First-principles data

crystal	symmetry	system	method	electronic density of states near the Fermi level (within about 0.4 eV) [states/eV per atom]
CuO₄Sn₃	P4mm, tetragonal	tin-site antimony (site 3 of 3), 1/12 substitution	DFT-LDA	0.136